Calculated properties

r2SCAN+U gives MnUO4 in Imma a net magnetic moment of 0.8 μB per atom.